Simulation summary

| Crystal | System | Theory | Result |
|---|---|---|---|
| intermediate in the aqueous oxidation of the Si-Si bond of SiHF2-SiH3 (a cluster model of silicon) by H2O2 | 3 further explicit waters, etchant at 1 mol/L, multistep oxidation; at this point: adduct | B3LYP-D4/C-PCM | Si-Si distance (bond to the leaving group) 2.365 Å; Si-O distance (new bond) 1.838 Å; angle between the new bond and the bond to the leaving group 87 degrees |
| gaseous Si(SiH3)Cl3 | - | PBE0-D3(BJ) | Si-Si distance (centre to ligand) 2.330 Å; Si-Cl distance (centre to ligand) 2.044 Å; intrinsic atomic orbital charge on the central Si 0.87 e; Bader charge on the central Si 1.75 e |
| gas-phase reaction SiCl3(CH2CH2CH3) + SiH(OSiH3)3 → Si(OSiH3)3(SiCl2(CH2CH2CH3)) + HCl | second reactant: a molecular model of a hydride; surface modeled: silica | ωB97X-D3(BJ) | Si-Si distance (new bond in the first product) 2.32 Å; Si-Si Mayer bond order (new bond in the first product) 0.89; Hirshfeld charge on the Si at the reaction site in the first product 0.28 e; H-Cl distance (new bond in the second product) 1.28 Å; H-Cl Mayer bond order (new bond in the second product) 0.99 |
| first transition state in the aqueous oxidation of the Si-Si bond of Si(OH)3-SiH3 (a cluster model of silicon) by H2O2 with F⁻ | 3 further explicit waters, etchant at 1 mol/L, its parts already together, multistep oxidation; at this point: Si-O forms and 2 H transfers | B3LYP-D4/C-PCM | Si-Si distance (bond to the leaving group) 2.356 Å; magnitude of the imaginary frequency 525 cm-1; Si-O distance (forming bond) 2.007 Å; angle between the forming bond and the bond to the leaving group 82 degrees |